{"compound": "adsorbed SiH2I2 on tetragonal WSi2(112) (Si termination, 18.5 W/nm² preadsorbed)", "system": "surface cell area 1.24 nm²", "method": "optB88-vdW//rev-vdW-DF2", "remark": "the same calculation in rev-vdW-DF2 missed its lab check on clean surfaces; an adsorbed state may be short-lived; it may split as it lands; the layer is metastable; it binds differently on the clean surface", "change in adsorption energy from the clean surface (positive if weaker) [eV]": -1.45}
{"compound": "SiH4 adsorbed on a silicon-terminated TaSi2(10-12) slab precovered with 7.9 bromine atoms per nm²", "system": "surface cell area 1.53 nm²", "method": "optB88-vdW//rev-vdW-DF2", "remark": "the same calculation in rev-vdW-DF2 missed its lab check on clean surfaces; the surface itself rearranges; it may split as it lands; an adsorbed state may be short-lived; the layer has a lower arrangement that the search missed; may include a further rebuilding of the surface; the clean surface was searched harder than the layer; it binds differently on the clean surface", "change in adsorption energy from the clean surface (positive if weaker) [eV]": 0.37}
{"compound": "Ru(tmm)(CO)3 adsorbed on Ru(0001) precovered with 7.5 CO per nm²", "system": "1.59 nm² cell, tmm: trimethylenemethane", "method": "rev-vdW-DF2", "remark": "this method missed its lab check on clean surfaces; an adsorbed state may be short-lived", "change in adsorption energy from the clean surface (positive if weaker) [eV]": 0.69}
{"compound": "SiH4 adsorbate on the Si-terminated (111) surface of CoSi2 precovered with 3.4 C₂H₅C₅H₄ per nm²", "system": "surface cell area 1.49 nm²", "method": "rev-vdW-DF2", "remark": "this method missed its lab check on clean surfaces; the layer has a lower arrangement that the search missed; the clean surface's cell may differ in width", "change in adsorption energy from the clean surface (positive if weaker) [eV]": -0.04}
{"compound": "O(ads) on Mo(110) precovered with acac (C5H7O2) at 1.7 ligands/nm²", "system": "1.75 nm² cell, acac: acetylacetonate", "method": "r2SCAN+rVV10//rev-vdW-DF2", "remark": "the same calculation in rev-vdW-DF2 missed its lab check on clean surfaces; the search may have missed a lower arrangement of the layer; the clean surface's cell may differ in width", "change in adsorption energy from the clean surface (positive if weaker) [eV]": -0.11}
{"compound": "C2H5* on Rh(111) bearing 2.5 pre-adsorbed N,N′-dimethylacetamidinate (Me-amd) ligands per nm²", "system": "1.57 nm² cell, Me-amd: N,N'-dimethylacetamidinate", "method": "RPBE//rev-vdW-DF2", "remark": "the same calculation in rev-vdW-DF2 missed its lab check on clean surfaces; the clean surface's cell may differ in width", "change in adsorption energy from the clean surface (positive if weaker) [eV]": 0.42}
{"compound": "Sc(Me-amd)3 adsorbed on Al/Sc-terminated Al3Sc(111) precovered with 15.3 Al per nm²", "system": "2.03 nm² cell, Me-amd: N,N'-dimethylacetamidinate", "method": "r2SCAN+rVV10//rev-vdW-DF2", "remark": "the same calculation in rev-vdW-DF2 missed its lab check on clean surfaces; the surface itself rearranges; the layer rearranges into a higher form than its reference, and a lower one may exist; it binds differently on the clean surface", "change in adsorption energy from the clean surface (positive if weaker) [eV]": -0.25}
{"compound": "Ti(N(CH3)2)2Cl2 adsorbed on Si-terminated C54-TiSi2(111) precovered with 13.9 H per nm²", "system": "1.36 nm² cell", "method": "rev-vdW-DF2", "remark": "this method missed its lab check on clean surfaces; the surface itself rearranges; may include a further rebuilding of the surface; it binds differently on the clean surface", "change in adsorption energy from the clean surface (positive if weaker) [eV]": 1.07}
{"compound": "adsorbed SiHI2 on the Si-terminated tetragonal-phase MoSi2(112) slab with a preadsorbed N(CH3)2 coverage of 4.0 nm⁻²", "system": "surface cell area 1.24 nm²", "method": "rev-vdW-DF2", "remark": "this method missed its lab check on clean surfaces; the surface itself rearranges; an adsorbed state may be short-lived", "change in adsorption energy from the clean surface (positive if weaker) [eV]": 1.21}
{"compound": "Al(C2H5)3 on the CO-modified RuAl(100) slab (aluminum termination, initial CO surface density 7.4 per nm²)", "system": "surface cell area 1.07 nm²", "method": "r2SCAN+rVV10//rev-vdW-DF2", "remark": "the same calculation in rev-vdW-DF2 missed its lab check on clean surfaces; the layer rearranges into a lower form than its reference; it binds differently on the clean surface", "change in adsorption energy from the clean surface (positive if weaker) [eV]": 0.46}
{"compound": "SiH3SiHSiH3 on IrSi(011) (axes b < a < c), Si termination, precovered with 5.1 F per nm²", "system": "surface cell area 1.57 nm²", "method": "r2SCAN+rVV10//rev-vdW-DF2", "remark": "the same calculation in rev-vdW-DF2 missed its lab check on clean surfaces; a bond is so stretched that an adsorbate may be little more than its pieces; an adsorbed state may be short-lived; an adsorbate has partly split", "change in adsorption energy from the clean surface (positive if weaker) [eV]": -0.09}
{"compound": "H2 adsorbed on a silicon-terminated Mo3Si(110) slab precovered with 8.9 chlorine atoms per nm²", "system": "surface cell area 1.35 nm²", "method": "RPBE//rev-vdW-DF2", "remark": "the same calculation in rev-vdW-DF2 missed its lab check on clean surfaces; it binds differently on the clean surface", "change in adsorption energy from the clean surface (positive if weaker) [eV]": 0.17}
{"compound": "additional O adatom on Ir(211) already carrying 5.5 O atoms/nm²", "system": "surface cell area 1.82 nm²", "method": "RPBE//rev-vdW-DF2", "remark": "the same calculation in rev-vdW-DF2 missed its lab check on clean surfaces; the search may have missed a lower arrangement of the layer; the clean surface's cell may differ in width", "change in adsorption energy from the clean surface (positive if weaker) [eV]": 1.03}
{"compound": "Al(CH3)3 adsorbed on Al-terminated Al3Ti(110) precovered with 3.6 N(CH3)2 per nm²", "system": "1.4 nm² cell", "method": "r2SCAN+rVV10//rev-vdW-DF2", "remark": "the same calculation in rev-vdW-DF2 missed its lab check on clean surfaces; an adsorbed state may be short-lived; it may split as it lands; it binds differently on the clean surface", "change in adsorption energy from the clean surface (positive if weaker) [eV]": 0.57}
{"compound": "Si3H8 adsorbed on a silicon-terminated NbSi2(10-12) slab precovered with 9.1 chlorine atoms per nm²", "system": "surface cell area 1.53 nm²", "method": "RPBE//rev-vdW-DF2", "remark": "the same calculation in rev-vdW-DF2 missed its lab check on clean surfaces; the surface itself rearranges; an adsorbed state may be short-lived; it may split as it lands; the layer has a lower arrangement that the search missed; the search may have missed a lower arrangement of the layer; may include a further rebuilding of the surface; it binds differently on the clean surface", "change in adsorption energy from the clean surface (positive if weaker) [eV]": 0.50}
{"compound": "Al(CH3)3 adsorbed on Al/Ni-terminated NiAl(110) precovered with 2.4 dmap per nm²", "system": "1.64 nm² cell, dmap: 1-dimethylamino-2-propoxide", "method": "RPBE//rev-vdW-DF2", "remark": "the same calculation in rev-vdW-DF2 missed its lab check on clean surfaces; the layer has a lower arrangement that the search missed; the clean surface's cell may differ in width; it binds differently on the clean surface", "change in adsorption energy from the clean surface (positive if weaker) [eV]": 0.22}
{"compound": "H2 on Ru/Si-terminated RuSi(110) (CsCl type) with 14.4 H/nm² precoverage", "system": "surface cell area 0.97 nm²", "method": "optB88-vdW//rev-vdW-DF2", "remark": "the same calculation in rev-vdW-DF2 missed its lab check on clean surfaces; it binds differently on the clean surface", "change in adsorption energy from the clean surface (positive if weaker) [eV]": 0.18}
{"compound": "SiHI2 adsorbed on Ni/Si-terminated NiSi(111) precovered with 6.9 Cl per nm²", "system": "1.16 nm² cell", "method": "r2SCAN+rVV10//rev-vdW-DF2", "remark": "the same calculation in rev-vdW-DF2 missed its lab check on clean surfaces; an adsorbed state may be short-lived", "change in adsorption energy from the clean surface (positive if weaker) [eV]": 1.21}